DFT results

When Al₃V in I4/mmm, tetragonal (tI8 D0₂₂, stretched along [110] under uniaxial stress) is calculated with r²SCAN, the strain energy (at 1% tensile strain) is 1.4 meV/atom, the strain energy (at 2.5% tensile strain) is 8.1 meV/atom, the strain energy (at 5% tensile strain) is 30.3 meV/atom, the strain energy (at 7.5% tensile strain) is 63.3 meV/atom, the strain energy (at 10% tensile strain) is 104.8 meV/atom and the strain energy (at 12.5% tensile strain) is 152.3 meV/atom. When Nb in Im-3m (in tension along [111], other stresses relaxed) is calculated with r²SCAN, the lowest phonon frequency (over a small supercell's wavevectors without the translations, negative if imaginary, at 20% tensile strain) is 2.48 THz and the lowest phonon frequency (over a small supercell's wavevectors without the translations, negative if imaginary, at 27.5% tensile strain) is 1.59 THz. We ran HISS on Hᵢ in ZnTe (spin-polarized, total moment 1 μB at charge state 0 and 0 μB at charge state -1) (remark: one charge is never the lowest (negative U)) and found that its mass-weighted displacement ΔQ between the charge states (0/-1) is 14.45 amu^½ Å and its largest displacement of an atom between the charge states (0/-1) is 2.40 Å. When Sr_Nb in zeta-Nb₂O₅ is calculated with r2SCAN with HSE06 band edges (remark: a charge may not be stable), the zero phonon line (electron capture at charge 0) is 2.36 eV, the relaxation energy (electron capture at charge 0) is 1.05 eV, the mean phonon energy (electron capture at charge 0) is 71 meV, the lower bound on the Huang Rhys factor (electron capture at charge 0) is 14.8, the classical barrier to nonradiative capture (electron capture at charge 0) is 0.41 eV and the emission width at 300 K (electron capture at charge 0) is 0.68 eV. When the cleavage of the Si–N bond by aqueous HF₂⁻ in the Si(NH₂)₃-NHBH₂ cluster model of SiBN (3 additional explicit water molecules, 1 M etchant, associative mechanism) is calculated with PBE0-D3(BJ)/SMD//B3LYP-D4 (remark: this method missed its lab check; probably overstates the barrier, as another protonated group would leave first; ωB97M-V's Si-N barriers are far below those from measured etch rates), the Gibbs energy barrier at 25 °C (largest rise from the reactants or any minimum reached first, even off the path) is 76.6 kJ/mol and the log10 of the Eyring rate per bond in s⁻¹ (25 °C, 1 mol/L of etchant) is -0.6. We ran r2SCAN on HSE06 geometries on P_Si in zircon-type ZrSiO₄ (charge -2, spin 1/2, about C1 symmetry, nucleus: O with 1 P at 1.83 Å and 2 Zr at 2.04 to 2.09 Å, 1.83 Å from the atom with the most spin) (remark: this charge is never the stable one; in a test radical the isotropic part was over 25% off the all-electron value) and found that its isotropic ¹⁷O hyperfine coupling a is -125 MHz and its axial ¹⁷O hyperfine coupling b (A∥ = a + 2b) is -17.0 MHz. When a MgCl₂ layer stacked antiparallel on ZrS₂ in the AbC CbA configuration (stacking listed bottom to top, anions in uppercase, layers strained to a common in-plane lattice constant) is calculated with r2SCAN+rVV10 (remark: not checked against measurements), the energy relative to AbC AcB stacking is 56.45 meV per unit cell, the interlayer spacing between the facing atomic planes is 3.657 Å and the electrostatic potential step (vacuum above minus below) is 89.4 mV. We ran ωB97M-V/SMD//B3LYP-D4 on the aqueous cleavage of the Si-Si bond of SiF3-SiH3 (a cluster model of silicon) by HF2⁻ with NH4⁺ (3 further explicit waters, etchant at 1 mol/L, its parts already together, associative path) (remark: this method missed its lab check) and found that its gas-phase electronic part of the Gibbs energy barrier at 25 °C is 164.2 kJ/mol, its continuum solvation part of the Gibbs energy barrier at 25 °C is -112.7 kJ/mol, its zero-point part of the Gibbs energy barrier at 25 °C is 0.7 kJ/mol, its thermal enthalpy part of the Gibbs energy barrier at 25 °C is -3.2 kJ/mol and its entropic (-TΔS) part of the Gibbs energy barrier at 25 °C is 8.9 kJ/mol.